Simulation summary

We ran HSE06 on interstitial O in YOF (Pnma) and found that its transition level above valence band (+2/0) is 0.95 eV, its transition level below conduction band (+2/0) is 5.71 eV, its transition level above valence band (0/-2) is 2.09 eV and its transition level below conduction band (0/-2) is 4.57 eV. We ran r2SCAN with HSE06 band edges on In vacancy in luzonite-type InGa3P4 (P-43m) (remark: further charges may be stable) and found that its transition level above valence band (+3/+1) is 0.57 eV, its transition level below conduction band (+3/+1) is 1.47 eV, its transition level above valence band (+1/-1) is 0.85 eV, its transition level below conduction band (+1/-1) is 1.19 eV, its transition level above valence band (-1/-2) is 0.89 eV and its transition level below conduction band (-1/-2) is 1.16 eV. When Ge on Cd's site in Cd2GeSiAs4 (I-4) (site 2a at 0 0 0) is calculated with r2SCAN+rVV10 with HSE06 band edges, the transition level above valence band (+2/+1) is 0.48 eV, the transition level below conduction band (+2/+1) is 0.53 eV, the transition level above valence band (+1/0) is 0.71 eV and the transition level below conduction band (+1/0) is 0.30 eV. We ran r2SCAN+rVV10 with HSE06 band edges on P-site O in In2AsP (I-42d) and found that its transition level above valence band (+1/0) is 0.86 eV and its transition level below conduction band (+1/0) is 0.05 eV. When an O monovacancy in CaAl2SiO6 (Cc) (site 4a at 0.37 0.22 0.08) is calculated with HSE06 (remark: further charges may be stable), the transition level above valence band (+2/+1) is 3.96 eV, the transition level below conduction band (+2/+1) is 2.68 eV, the transition level above valence band (+1/0) is 3.96 eV and the transition level below conduction band (+1/0) is 2.68 eV. We ran r2SCAN+rVV10 with HSE06 band edges on a Cs monovacancy in CsOH·3H2O (P2_1/c) (remark: further charges may be stable) and found that its transition level above valence band (0/-1) is 2.39 eV and its transition level below conduction band (0/-1) is 4.12 eV. We ran r2SCAN with HSE06 band edges on Hg-site Li in stannite-type Cu2HgGeS4 and found that its transition level above valence band (0/-1) is 0.04 eV and its transition level below conduction band (0/-1) is 1.05 eV. When Ga-site Mg in InGaN2 (I-42d) is calculated with r2SCAN with HSE06 band edges, the transition level above valence band (0/-1) is 0.04 eV and the transition level below conduction band (0/-1) is 1.45 eV.